DFT results

ZnCoPb₂O₄ in P4/mmm
functional: rVV10
electronic density of states near the Fermi level (within about 0.2 eV): 0.527 states/eV per atom
spin polarization around the Fermi energy: -73.47 %
maximum site-projected spin moment: 1.786 Bohr magnetons

AlInSc₂N₄ in Pmmm
functional: DFT (PBEsol)
minimum optical phonon frequency ω_min at the Γ point (imaginary modes negative): -52.60 1/cm

GaHg₂ in P-62m
functional: DFT (PBEsol)
atomic volume: 22 Å³/atom

NiPtGe in Pmn2₁
functional: DFT (PBEsol)
E_f: -0.3 eV/atom

Re₃S₅Se, two-dimensional crystal, fixed W₃S₅Se cell
functional: DFT (PBEsol)
average nearest-neighbor distance: 2.378 angstrom
height difference Δz between the highest and lowest atoms: 3.332 angstrom
Re-site bond length averaged over the 6 nearest neighbours: 2.414 angstrom

ZnCdMg₂O₄ in P4/mmm
functional: DFT (PBEsol)
atomic volume: 11 Å³/atom

Ga₃InO₆ in Cm, -3% [100] uniaxial strain, lateral dimensions fixed
functional: vdW-DF2
effective mass of electrons: 0.17 m_e

beta-Ge₃N₄, relaxed from P63
functional: WC
remark: doubtful: it includes the strain energy of another functional's geometry
total-energy difference E − E_P63/m: -0.03 meV per atom

RhNiAl2 in P4/mmm
functional: DFT-LDA
electronic density of states near the Fermi level (within about 0.2 eV): 0.417 states/eV per atom
mean magnitude of the group velocity on the Fermi surface: 4.825 10⁵ m/s

Gd2GaAlO6 in Cm
functional: MACE-MPA-0 (machine-learned potential)
E_f: -3.1 eV/atom

Ta₂SnMgO₈ in Amm2, biaxially strained by -1% in the (010) plane
functional: PET-OMat-S (machine-learned potential)
atomic volume: 14 Å³/atom

SnSi₉ in I-4m2
functional: DFT (PBE)
theoretical lowest direct bandgap: 0.277 eV